Calculated properties

| Crystal | Symmetry | System | Functional | Result |
|---|---|---|---|---|
| SrAl2Si2 (strontium aluminum silicide) | P-3m1 | (11-20) surface plane, 6.3 Å film | MACE-MPA-0 (machine-learned potential) | surface energy per unit area 0.87 J/m2 |
| ordered Ba0.5Sr0.5NbO3 | I4/mmm | In replacing Nb (In_{Nb}), 1 in 6 | DFT-LDA | electronic density of states near the Fermi level (within about 0.4 eV) 0.191 states/eV per atom |